First-principles data

Within hybrid DFT (HSE06), a neutral H interstitial defect in Ti-Ta-Al compound Ti₃TaAl₄ (C2/m) (32-atom cell) is found to have a density of states within about 0.4 eV of the Fermi level of 0.474 states/eV per atom. Within DFT (PBEsol), TaNbRu6 (I4/mmm) is found to have a density of states within about 0.4 eV of the Fermi level of 1.107 states/eV per atom. ordered Sc₀.₂In₀.₆Ga₀.₂N(112̄0) (R3m) (5.2 Å film) was studied in AM05, where its electron affinity equals 3.76 eV. Within DFT (LDA), the Au-Ag compound Au₃Ag (Cmmm) (remark: doubtful) is found to have a density of states within about 0.4 eV of the Fermi level of 0.267 states/eV per atom.